formula	space group	system	functional	remark	result	lab value
GaAl5N3P3	Cm	Sc substituting for Al (site 1 of 5), 1 in 15	DFT-PBE	-	substitution energy E_sub -1.05 eV	-
WN2	P63/mmc	(11-20) surface, 4.4 Å film	SevenNet-0 (machine-learned potential)	-	specific surface energy 1.51 J/m²	-
trigonal CoNiPd (112̄0) surface	No. 156	3.9 Å thick layer	DFT-PBE	-	work function Φ 4.56 eV	-
quartz (silica)	No. 154	(0001) facet, 5.4 Å thick layer	DFT-r2SCAN	-	specific surface energy 2.56 J/m²	SiO2 (quartz, P3121): mean surface energy 0.78 J/m² (powder)
monoclinic MoReS₃Se	No. 6	-	PBE+D3(BJ)	-	formation enthalpy -0.63 eV per atom	-
trigonal MoSTe	No. 156	sheet, 1L nanosheet	PBE+D3(BJ)	doubtful	E_vac − E_CBM 4.76 eV	-
B2Te5	I4/m	(100) surface, 12.0 Å film	DFT-PBEsol	-	E_vac − E_VBM 5.10 eV	-
tetragonal AgAlNi	No. 107	cobalt substituting for nickel, 1 out of 9	DFT-PBE	-	substitution energy E_sub 0.55 eV	-